r2SCAN predicts that SnO2 (space group Fddd) has an electron band mass of 0.38 m_0. As measured, SnO2 (P42/mnm) has an electron mass of 0.3 m_e (density-of-states).
PBEsol gives Zn2CdMg3Se6 (space group P3m1) an electron band mass of 0.12 m_0.
PBE+U gives Pb3ZrTi2O9 (space group P4/mmm) an electron band mass of 0.98 m_0.
r2SCAN predicts that ordered Rb0.5K0.5NbO3 (space group P4/mmm) has an electron band mass of 0.42 m_0.
LDA predicts that AlYN2 (space group R-3m) has an electron band mass of 0.30 m_0.
PBE gives BaAl2HfO6 (space group R32) an electron band mass of 0.53 m_0.
PBE predicts that ordered SnZr0.5Ti0.5O3 (space group P4mm) has an electron band mass of 0.34 m_0.
revPBE predicts that BiTiBaNaO6 (space group F-43m) (12 GPa) has an electron band mass of 0.35 m_0.